Computed values

wurtzite GaN, defect pair of a substitutional boron impurity at the gallium site and a missing gallium atom, net spin 2 μB at charge -1 and 1 μB at charge -2 by DFT (r2SCAN) -> generalised configuration coordinate offset ΔQ between the -1 and -2 charge states 1.35 amu^½ Å, largest atom displacement on changing charge state, -1/-2 0.08 Å
diamond cubic Si in Fd-3m, Ge on Si's site next to interstitial H, net spin 1 μB at charge 0 and 0 μB at charge -1, in a metastable form at charge 0 by HISS (remark: one charge is never the lowest (negative U)) -> generalised configuration coordinate offset ΔQ between the 0 and -1 charge states 1.88 amu^½ Å, largest atom displacement on changing charge state, 0/-1 0.23 Å
zinc-blende Si0.5Ge0.5, substitutional cadmium impurity at the silicon site, an ordered alloy, net spin 1 μB at charge -1 and 0 μB at charge -2 by DD-r²SCAN -> generalised configuration coordinate offset ΔQ between the -1 and -2 charge states 1.67 amu^½ Å, largest atom displacement on changing charge state, -1/-2 0.08 Å
near-interface V_O at the 4H-SiC(11-20)/SiO2 interface, 3.0 Å into the amorphous SiO2 from interface 2, at a site bonded to 2 Si by hybrid DFT (HSE06) (remark: one site in one model; a metastable level; this method missed its lab check; includes rebonding) -> mass-weighted structural difference between the equilibrium geometries in charge states +2 and +1 8.5 amu^½ Å